Within r²SCAN+rVV10, PtF5 (P21/c) is found to have a magnetic polarization J of 0.16 T and a degree of spin polarisation at the Fermi energy of -100 %.
Within DFT (r2SCAN), Co₃Pt (Pmmm) is found to have a magnetic polarization J of 1.50 T and a degree of spin polarisation at the Fermi energy of -68 %. Experiment gives Co3Pt (hexagonal, P63/mmc) a saturation magnetisation of 1.382 T.
Y₂Hf₃Ge₄ (P4₁2₁2) was studied in DFT (r2SCAN), where its magnetic polarization J equals 0.016 T and its degree of spin polarisation at the Fermi energy equals 1 %.
Cs₂RbUBr₈ (P2/m) was studied in r²SCAN+rVV10, where its magnetic polarization J equals 0.023 T.
LaNiRhSbAs (P4/nmm) was studied in DFT (r2SCAN), where its magnetic polarization J equals 0.028 T and its degree of spin polarisation at the Fermi energy equals 32 %.
Fr₂CuAmBr₆ (Fm-3m) was studied in r²SCAN+rVV10, where its magnetic polarization J equals 0.21 T and its degree of spin polarisation at the Fermi energy equals 100 %.
Within r²SCAN+U, FeZr₃F₁₅ (R-3c) is found to have a magnetic polarization J of 0.26 T.
Within DFT (r2SCAN), Cs₂LaNp₃O₁₂ (R-3m) is found to have a magnetic polarization J of 0.020 T and a degree of spin polarisation at the Fermi energy of 34 %.
LaMn₄S₈ (R-3m) was studied in DFT (r2SCAN), where its magnetic polarization J equals 0.20 T and its degree of spin polarisation at the Fermi energy equals 81 %.
Within r²SCAN+U, CoTi(PO₄)₂ (P1) is found to have a magnetic polarization J of 0.080 T.
Within DFT (r2SCAN), Co₂₄Ni₅ (I-43m) is found to have a magnetic polarization J of 1.74 T and a degree of spin polarisation at the Fermi energy of -76 %.
LaMnRuSi2 (I-4m2) was studied in DFT (r2SCAN), where its magnetic polarization J equals 0.36 T and its degree of spin polarisation at the Fermi energy equals 33 %.
Within r²SCAN+U, Bi2MnGaO6 (P1) is found to have a magnetic polarization J of 0.38 T.
ScW2Fe9 (R-3m) was studied in DFT (r2SCAN), where its magnetic polarization J equals 1.49 T and its degree of spin polarisation at the Fermi energy equals 26 %.
Within r²SCAN+U, Li₂CuCdF₆ (C2/c) is found to have a magnetic polarization J of 0.097 T.
Within DFT (r2SCAN), Nb₃Ru₄Ga (R-3m) is found to have a magnetic polarization J of 0.039 T and a degree of spin polarisation at the Fermi energy of 52 %.